First-principles data

formula; system; theory; remark; C_Q(¹⁷O) [MHz]; EFG asymmetry parameter η
amorphous InGaZnO4; "O atom (bonded to 1 Ga and 2 Zn; 2.54 Å from the defect) at interstitial H (charge -1; as H on metal; nearest metals Zn at 1.7 Å, Zn at 1.7 Å, Ga at 2.2 Å, In at 2.8 Å and In at 3.0 Å)"; DFT (r2SCAN); "such values missed their lab check; a learned potential made the glass; usually not the lowest form at this charge"; 4.23; 0.88